DFT results

Formula, System, Method, Remark, "ΔE_seg (bulk Mo substitutional reference, negative = exothermic segregation) [eV]"
In at the Σ3 (110) twist grain boundary in bcc Mo, "substituting on the most compressed Mo site, one solute atom per 0.84 nm²", r2SCAN, this method missed its lab check, 0.15